[HSE06-D3(BJ)//r2SCAN+rVV10 with a CCSD(T) cluster correction] hydroxylated α-cristobalite SiO2(101) (4.9 OH/nm², single silanols), etch step (*O)3SiF + PF3(g) → (*O)2SiF2 + *OPF2 (PF3 breaking the Si-O back bond), lateral cell size: 1.63 nm² (remark: r2SCAN+rVV10 missed its lab check on barriers): barrier height ΔE‡ above the adsorbed pre-reaction complex = 2.34 eV, ΔE‡ measured from the separated reactants = 2.05 eV, backward barrier = 1.52 eV, effective barrier (largest energy rise from an earlier to a later state along the pathway) = 2.34 eV
[r2SCAN+rVV10] dimer-reconstructed Si(100)-(2×1) surface with each dimer atom capped by one Cl, etch step (*Si)2GeCl2 + Cl2(g) → (*Si)GeCl3 + *SiCl (Cl2 breaking the Ge-Si back bond; once the site has reacted with 1 Cl2; Ge in place of the reacting Si atom), in-plane supercell area: 1.18 nm2 (remark: this method missed its lab check on barriers; a lower path may exist; includes the strain of a crowded layer): barrier height measured from the adsorbed state = 0.56 eV, energy of the TS referenced to the separated reactants = 0.37 eV, barrier height for the reverse reaction = 2.76 eV, overall activation energy, taken as the largest climb from any state to a later one = 0.56 eV